DFT results

| compound | space group | functional | cell volume per atom [A^3/atom] |
|---|---|---|---|
| ThTc2 | R-3m | PBE | 19.6 |